Within DD-PBE0 on HSE06 geometries, a pair made of Hf-site Ta and Hf-site Sr in monoclinic hafnium(IV) oxide (charge -2, spin 1/2, about C1 symmetry, nucleus: Hf with 7 O at 2.04 to 2.25 Å, 3.54 Å from the atom with the most spin) (remark: hardly checked against measurements for such a metal; the isotropic part lacks core polarization) is found to have an A_iso(¹⁷⁷Hf) of 6.36 MHz and a ¹⁷⁷Hf dipolar HFC A_dip (A∥ = A_iso + 2A_dip) of -0.25 MHz.